DFT results

Li2Si (R-3m), neutral Li vacancy (11-fold site), 24-atom cell | GGA-PBE | average DOS within approximately ±0.4 eV of the Fermi level: 0.181 states/eV per atom
4H-Cu (P63/mmc), Zn substituting for Cu (site 1 of 2), 25% Zn | GGA-PBE | average DOS within approximately ±0.4 eV of the Fermi level: 0.286 states/eV per atom
C15 Ir2Th, tantalum replacing thorium, 1 in 8 | GGA-PBEsol | average DOS within approximately ±0.4 eV of the Fermi level: 0.879 states/eV per atom
AgNaSc2Se2Te2 (P4/mmm) | GGA-PBE | average DOS within approximately ±0.4 eV of the Fermi level: 0.291 states/eV per atom | mixing energy relative to NaAgSc2Te4 and NaAgSc2Se4 in the P4/mmm structure: 23.22 meV atom⁻¹